compound; symmetry; case; functional; remark; effective activation energy for diffusion along c via the Cu antisite-vacancy pair at 300 °C (formation + migration) [eV]
copper dialuminide; I4/mcm; Cu-rich by 0.2 at.%; PBEsol + dilute-defect thermodynamics; "the same calculation in r2SCAN missed its lab check on diffusion in compounds; a lower path may exist"; 1.65